formula; symmetry; system; functional; density of states N(E) averaged over approximately EF ± 0.4 eV [states/eV per atom]
ordered Hf0.25Zr0.75N; C2/m, #12; -; vdW-DF-cx; 0.308
ordered Mo2Se0.5S0.5; P3m1, #156; on the lattice of Bi4SeS; r2SCAN+rVV10; 0.716
Al2C4Ta3Ti3; P3m1, #156; +1% biaxial strain in the (10-10) plane, other dimensions held; LDA; 0.330
Ge2NbSi6W3; Cm, #8; -; r2SCAN; 0.229